Calculated properties

- AlNi3 (space group Pm-3m, cubic), P hopping between interstitial positions, via kick-out of Ni by P, p(PH3) = p(H2) = 1 bar, assuming the dilute limit and no compound formation: r2SCAN + harmonic transition-state theory (remark: not checked against measurements; run without spin, though r2SCAN would give the crystal moments) log10 permeability in atoms/(m·s) at 100 °C -5.3, log10 permeability in atoms/(m·s) at 400 °C 7.4
- VSi2 (space group P6222, hexagonal), O hopping between interstitial positions, along the fastest axis, which lies in the (001) plane, O2 pressure of 1 bar, dilute-solution approximation, ignoring compound phases: PBEsol + harmonic transition-state theory on rescaled r2SCAN geometries and vibrations (remark: not checked against measurements; a lower path may have been missed) log10 permeability in atoms/(m·s) at 100 °C 11.1, log10 permeability in atoms/(m·s) at 400 °C 13.8, log10 permeability in atoms/(m·s) at 800 °C 15.1
- platinum dialuminide (PtAl2) (space group Fm-3m), interstitial chlorine (Cl_{i}) diffusion, at rest Cl takes a site of Pt and pushes that atom out, under 1 bar of Cl2, as if the solution stayed dilute and no compound formed: r2SCAN+rVV10 + harmonic transition-state theory on rescaled r2SCAN geometries and vibrations (remark: not checked against measurements; the lowest interstitial has a host atom off its site, which may take a high barrier to reach; in the undisturbed crystal it would dissolve less, bind to vacancies much more strongly and perhaps move faster; an unconverged hop may be higher; reaching this path from the most stable site may cost more) log10 permeability in atoms/(m·s) at 100 °C -16.3, log10 permeability in atoms/(m·s) at 400 °C -0.9, log10 permeability in atoms/(m·s) at 800 °C 6.3
- Ti5Si3 (space group P63/mcm, hexagonal), Ar hopping between interstitial positions, along the fastest direction [001], Ar pressure of 1 bar, assuming a dilute solution and no compound formation: r2SCAN+rVV10 + harmonic transition-state theory on rescaled r2SCAN geometries and vibrations (remark: not checked against measurements; one saddle of the network is mostly a move of host atoms, with an assumed prefactor) log10 permeability in atoms/(m·s) at 100 °C -79.5, log10 permeability in atoms/(m·s) at 400 °C -37.6, log10 permeability in atoms/(m·s) at 800 °C -18.2
- HfB2 (space group P6/mmm, hexagonal), N hopping between interstitial positions, along the fastest axis, parallel to the (001) plane, NH3 and H2 partial pressures of 1 bar each, dilute-solution approximation, compound formation neglected: r2SCAN + harmonic transition-state theory (remark: not checked against measurements; a lower path may have been missed) log10 permeability in atoms/(m·s) at 100 °C -52.3, log10 permeability in atoms/(m·s) at 400 °C -18.6, log10 permeability in atoms/(m·s) at 800 °C -2.8
- Nb4N3 (space group I4/mmm, tetragonal), Cl hopping between interstitial positions, via kick-out of N by Cl, along the fastest direction [001], p(HCl) = p(H2) = 1 bar, assuming a dilute solution and no compound formation: PBEsol + harmonic transition-state theory on rescaled r2SCAN geometries and vibrations (remark: not checked against measurements; the small cell strains the saddle, raising its energy; a lower path may have been missed) log10 permeability in atoms/(m·s) at 100 °C -82.1, log10 permeability in atoms/(m·s) at 400 °C -37.8, log10 permeability in atoms/(m·s) at 800 °C -17.2
- Pd (space group Fm-3m, cubic), He hopping between interstitial positions, at 1 bar He, assuming a dilute solution and no compound formation: RPBE + harmonic transition-state theory on rescaled r2SCAN geometries and vibrations (remark: not checked against measurements; run without spin, though r2SCAN would give the crystal moments; rough, as the barrier is comparable to kT) log10 permeability in atoms/(m·s) at 100 °C -35.8, log10 permeability in atoms/(m·s) at 400 °C -12.6, log10 permeability in atoms/(m·s) at 800 °C -1.9
- Ta2N (space group P-31m, trigonal), Br hopping between interstitial positions, along the fastest axis, parallel to the (001) plane, HBr and H2 partial pressures of 1 bar each, dilute-solution approximation, compound formation neglected: RPBE + harmonic transition-state theory on rescaled r2SCAN geometries and vibrations (remark: not checked against measurements; the lowest interstitial has a host atom off its site, which may take a high barrier to reach; in the undisturbed crystal it would dissolve less, bind to vacancies more strongly and perhaps move faster; the small cell strains the interstitial, raising its energy; the small cell strains the saddle, raising its energy; reaching this path from the most stable site may cost more) log10 permeability in atoms/(m·s) at 100 °C -104.9, log10 permeability in atoms/(m·s) at 400 °C -51.1, log10 permeability in atoms/(m·s) at 800 °C -26.0
- RuO2 (space group P42/mnm, tetragonal), Cl hopping between interstitial positions, parallel to [001], the direction of highest diffusivity, in 1 bar HCl + 1 bar H2, treated as a dilute solid solution with no compound phases, at equilibrium Cl replaces one O and pushes it off its site: PBEsol + harmonic transition-state theory on rescaled r2SCAN geometries and vibrations (remark: not checked against measurements; run without spin, though r2SCAN would give the crystal moments; one saddle of the network is mostly a move of host atoms, with an assumed prefactor; an unconverged hop may be higher; reaching this path from the most stable site may cost more) log10 permeability in atoms/(m·s) at 100 °C -71.4, log10 permeability in atoms/(m·s) at 400 °C -32.0, log10 permeability in atoms/(m·s) at 800 °C -13.7
- WSi2 (space group I4/mmm, tetragonal), P hopping between interstitial positions, phosphorus substitutes for and ejects a lattice silicon atom during migration, along [001], where diffusion is fastest, exposed to P2 gas at 1 bar, hypothetical dilute solid solution with no compound formed: PBEsol + harmonic transition-state theory on rescaled r2SCAN geometries and vibrations (remark: not checked against measurements; reaching this path from the most stable site may cost more) log10 permeability in atoms/(m·s) at 100 °C -67.3, log10 permeability in atoms/(m·s) at 400 °C -29.2, log10 permeability in atoms/(m·s) at 800 °C -11.4
- TaC (space group Fm-3m, cubic), I hopping between interstitial positions, resting configuration: I substitutes for C and expels it, in 1 bar HI + 1 bar H2, ideal dilute solution without compound formation: RPBE + harmonic transition-state theory on rescaled r2SCAN geometries and vibrations (remark: not checked against measurements; the small cell strains the interstitial, raising its energy; the small cell strains the saddle, raising its energy; a lower path may have been missed) log10 permeability in atoms/(m·s) at 100 °C -241.8, log10 permeability in atoms/(m·s) at 400 °C -126.5, log10 permeability in atoms/(m·s) at 800 °C -73.0
- AlNi (space group Pm-3m, cubic), I hopping between interstitial positions, I_Al at rest (Al ejected), p(I2) = 1 bar, infinite dilution, compound formation suppressed: RPBE + harmonic transition-state theory on rescaled r2SCAN geometries and vibrations (remark: not checked against measurements; the lowest interstitial has a host atom off its site, which may take a high barrier to reach; the small cell strains the interstitial, raising its energy; the small cell strains the saddle, raising its energy; one saddle of the network is mostly a move of host atoms, with an assumed prefactor; reaching this path from the most stable site may cost more) log10 permeability in atoms/(m·s) at 100 °C -113.4, log10 permeability in atoms/(m·s) at 400 °C -55.0, log10 permeability in atoms/(m·s) at 800 °C -27.9
- Mo3Si (space group Pm-3n, cubic), N hopping between interstitial positions, N2 pressure of 1 bar, dilute limit assumed, compound phases excluded: RPBE + harmonic transition-state theory on rescaled r2SCAN geometries and vibrations (remark: not checked against measurements) log10 permeability in atoms/(m·s) at 100 °C -25.7, log10 permeability in atoms/(m·s) at 400 °C -6.1, log10 permeability in atoms/(m·s) at 800 °C 3.0
- Ni2Al3 (space group P-3m1), N migration by the interstitial mechanism, in the fastest direction, within the (001) plane, under 1 bar each of NH3 and H2, as if the solution stayed dilute and no compound formed: RPBE + harmonic transition-state theory on rescaled r2SCAN geometries and vibrations (remark: not checked against measurements; the lowest interstitial has a host atom off its site, which may take a high barrier to reach; in the undisturbed crystal it would dissolve less, bind to vacancies more strongly and perhaps move faster; the barrier within one plane is at rougher settings; one hop wasn't confirmed by a DFT saddle, so a barrier may be higher; reaching this path from the most stable site may cost more) log10 permeability in atoms/(m·s) at 100 °C -5.9, log10 permeability in atoms/(m·s) at 400 °C 7.0, log10 permeability in atoms/(m·s) at 800 °C 13.2
- Ta4N5 (space group I4/m, tetragonal), O hopping between interstitial positions, parallel to [001] (fastest direction), O2 pressure of 1 bar, dilute-solution approximation, ignoring compound precipitation: r2SCAN + harmonic transition-state theory (remark: not checked against measurements) log10 permeability in atoms/(m·s) at 100 °C -17.7, log10 permeability in atoms/(m·s) at 400 °C -2.0, log10 permeability in atoms/(m·s) at 800 °C 5.4
- W2C (space group P-31m), O migration by the interstitial mechanism, in the fastest direction, within the (001) plane, under 1 bar of O2, as if the solution stayed dilute and no compound formed: r2SCAN+rVV10 + harmonic transition-state theory on rescaled r2SCAN geometries and vibrations (remark: not checked against measurements) log10 permeability in atoms/(m·s) at 800 °C 15.0